When FeIn(AsO4)2 in I-4m2, #119 is calculated with r2SCAN+U (remark: without LO-TO splitting), the highest Γ-point phonon frequency is 918 cm-1.
We ran r2SCAN on Ba3HfTi2O9 (barium hafnium titanium oxide) in P-3m1, #164 (remark: has imaginary modes; without LO-TO splitting) and found that its highest Γ-point phonon frequency is 778 cm-1.
When Ba4Sn2O (barium tin oxide) in P21/m, #11 is calculated with r2SCAN (remark: without LO-TO splitting), the highest Γ-point phonon frequency is 322 cm-1.
When LaAgSnSe3 (lanthanum silver tin selenide) in P21/m, #11 is calculated with r2SCAN+rVV10 (remark: without LO-TO splitting), the highest Γ-point phonon frequency is 168 cm-1.